Computed values

- amorphous SiO2 with 4.1 OH groups/nm², C atom (in C6H14NSi; bonded to 2 H, N and C; one of 2 alike) of the adsorbed product of the step O-H* + SiMe3(NC4H8) → O-SiMe2(NC4H8)* + CH4, at a coverage of 0.69/nm²: HSE06 ΔSCF on r2SCAN+rVV10 geometries (remark: not checked against measurements; one small patch, and a learned potential made the glass; the surface is metastable, as it has a lower form; the product may have lower forms) core-level C 1s binding-energy shift (relative to C bonded to 2 H, N and C in gaseous SiMe3(NC4H8)) 0.02 eV